Simulation summary

dissociative electron attachment to gas-phase ReCl2 yielding Cl⁻ and ReCl by ωB97M-V//ωB97X-D3(BJ) (remark: not checked against measurements; a ground state's spin is unsure) → thermochemical threshold energy at 0 K 0.67 eV
C-type Y2O3, F(O), charge -1, atom: F with 4 Y at 2.30 to 2.40 Å and 5 O at 2.56 to 2.63 Å, part of the defect by r2SCAN meta-GGA → Bader charge of F (ground state) -0.86 e
cleavage of the Si–O bond in the Ga silicate model cluster Si(OH)3-OGa(OH)2(H2O) by aqueous HF in the presence of H3O⁺, 3 extra explicit H2O, [preassociated etchant] = 1 M, associative mechanism by LC-ωPBE-D3(BJ)/SMD//B3LYP-D4 (remark: this method missed its lab check; includes the metal's uptake of water; the metal may hold too few waters; forms with a further bridge, which can be much lower, were left out) → Gibbs energy of the third intermediate relative to the separated reactants (adduct, 25 °C) 4.5 kJ/mol, Gibbs energy of the fourth intermediate relative to the separated reactants (adduct, 25 °C) -10.8 kJ/mol, Gibbs energy of the fifth transition state relative to the separated reactants (Si-O breaks, 25 °C) 6.2 kJ/mol, Gibbs energy of the product complex relative to the separated reactants (25 °C) -21.0 kJ/mol
Cl:Si(001)-2×1, band of the Ge-Cl stretch of Cl bonded to Ge (one mode per cell) at the reacting site before the step H(g) + Cl* → HCl(g) (at a surface Ge atom next to Si), 2.4 nm² per periodic cell by rev-vdW-DF2 → mean length of the stretching bonds 2.183 Å
MoO2(CH3)Br* + H* -> MoO2Br* + CH4* on Mo (110) by harmonic transition-state theory on rev-vdW-DF2 (remark: this method missed its lab check on barriers; only an estimate, as no saddle converged) → log10 of the forward rate constant in s⁻¹ (200 °C, per site at unit coverages) -3.7, log10 of the forward rate constant in s⁻¹ (300 °C, per site at unit coverages) -0.6, log10 of the forward rate constant in s⁻¹ (400 °C, per site at unit coverages) 1.6, log10 of the backward rate constant in s⁻¹ (300 °C, per site at unit coverages) 1.2
Nb2SnC MAX phase by PBEsol + Boltzmann transport (remark: the same calculation in r2SCAN missed its lab check) → phonon-limited resistivity at 295 K (along a) 11.9 μΩ cm, phonon-limited resistivity at 295 K (along c) 25.2 μΩ cm, phonon-limited resistivity at 295 K (averaged over directions) 14.4 μΩ cm
OH-terminated amorphous HfO2 (6.7 OH nm⁻²), reaction [C4H9S]* + HfCl4 → Cl* + [C4H9S]HfCl3 at a full inhibitor layer of butanethiol (bound by BuSH + OH* → C4H9S* + H2O; 3.3 per nm²), less one molecule per cell,, A = 1.19 nm², P = 10 Pa by transition-state theory on optB88-vdW//r²SCAN+rVV10 (remark: not checked against measurements; from a constrained structure, not a true saddle; one patch of a glass that a learned potential made; the constraint may raise the top; with estimated vibrations) → log10 of the rate constant of the reaction from the adsorbed state in s⁻¹ (250 °C) 5.4
2×1 dimer-reconstructed (100) face of Si0.5Ge0.5, with one Cl bonded to each dimer atom, once it has adsorbed 6.5 × 10¹⁴ O cm⁻², 1.23 nm² slab cell by r²SCAN+rVV10 (remark: a rebuilt layer, which a real surface needn't reach; one random arrangement of the alloy) → mean Bader charge before the modification (lifted surface Ge bonded to 1 O of the added atoms) 0.26 e, mean Bader charge after the modification (lifted surface Ge bonded to 1 O of the added atoms) 1.26 e
GaN with 25% cation-site Sc doping in the layered-hexagonal (h-BN-type) phase, layers held planar, no applied stress, one SQS realization with cell contents Ga36Sc12N48 by DFT (PBEsol) → lattice constant a 3.417 Å, lattice constant c 4.572 Å
dissociative electron attachment to gas-phase VO(NH2)3 yielding O⁻ and V(NH2)3 by B2GP-PLYP-D3(BJ)//ωB97X-D3(BJ) (remark: not checked against measurements) → thermochemical threshold energy at 0 K 5.67 eV
CH2CHC(O)CHCCC* + O* -> CH2CC(O)CHCCC* + OH* on Ir (211) by RPBE//rev-vdW-DF2 (remark: not checked against measurements) → reaction energy (each species adsorbed separately) 0.15 eV
a vacancy of S beside a vacancy of S in the same plane in free-standing monolayer 1T-SnS2 by dielectric-dependent range-separated hybrid r²SCAN → highest stable charge 2 e, lowest stable charge -2 e